| Formula | Case | Theory | Remark | Isotropic aggregate bulk modulus, (K$_V$ + K$_R$)/2 [GPa] | Arithmetic mean of the Voigt and Reuss shear moduli [GPa] |
|---|---|---|---|---|---|
| tetragonal (P42/nmc) Hf0.5Zr0.5O2 with Cd on 6.25% of the cation sites and compensating vacancies on 3.12% of the O sites | stress-free, one quasi-random Hf15Zr15Cd2O62 cell | r2SCAN+rVV10 | not checked against measurements; the tetragonal cell is distorted, and is tetragonal only on average | 214 | 86 |
| polar orthorhombic (Pca21) ZrO$_2$ with Ga on 12.5% of the cation sites and F on 6.25% of the anion sites | relaxed lattice parameters and positions (zero stress), one Zr$_{28}$Ga$_4$O$_{60}$F$_4$ SQS, no configurational averaging | r2SCAN+rVV10 | not checked against measurements; uncertain, as one strain is very soft | 185 | 83 |
| polar orthorhombic (Pca21) HfO2 with N on 3.12% of the anion sites and F on 3.12% of the anion sites | stress-free, Hf32O60N2F2 cell | r2SCAN+rVV10 | not checked against measurements | 231 | 119 |
| tetragonal (P42/nmc) HfO2 with La on 6.25% of the cation sites, compensating vacancies on 1.56% of the O sites and uncompensated vacancies on 3.12% of the O sites | stress-free, one quasi-random Hf30La2O61 cell | r2SCAN+rVV10 | not checked against measurements; the tetragonal cell is distorted, and is tetragonal only on average | 204 | 81 |
| polar orthorhombic (Pca21) ZrO$_2$ with Gd on 3.12% of the cation sites and F on 1.56% of the anion sites | relaxed lattice parameters and positions (zero stress), one Zr$_{31}$GdO$_{63}$F SQS, no configurational averaging | HSE | not checked against measurements | 205 | 106 |
| t-phase Hf$_{0.5}$Zr$_{0.5}$O$_2$ (space group P42/nmc) with 25 cation% Ce | relaxed lattice parameters and positions (zero stress), one Hf$_{12}$Zr$_{12}$Ce$_8$O$_{64}$ SQS, no configurational averaging | r2SCAN+rVV10 | not checked against measurements; the tetragonal cell is distorted, and is tetragonal only on average | 119 | 46 |
| polar orthorhombic (Pca21) ZrO2 with Mg on 3.12% of the cation sites and W on 3.12% of the cation sites | stress-free, one quasi-random Zr30MgWO64 cell | DFT-LDA | not checked against measurements | 216 | 106 |
| polar orthorhombic (Pca21) ZrO2 with Mn on 3.12% of the cation sites and compensating vacancies on 1.56% of the O sites | stress-free, one quasi-random Zr31MnO63 cell | r2SCAN+rVV10 | not checked against measurements | 206 | 102 |